Simulation summary

With r2SCAN, we obtain for P_Al at the RuAl(110)//Ti(0001) CSL interface (most stable site, one solute atom per 1.26 nm², matched at 10:18 surface cells, rotated by 5.3°, Ti strained by -2.2% and -4.2%) (remark: an idealized interface, with no sites tried inside the Ti) a nearest Ru neighbor distance of the P solute of 2.34 Å, a nearest Ti neighbor distance of the P solute of 2.62 Å, a nearest Al neighbor distance of the P solute of 2.91 Å and a Voronoi atomic volume of segregated P of 12.7 Å3.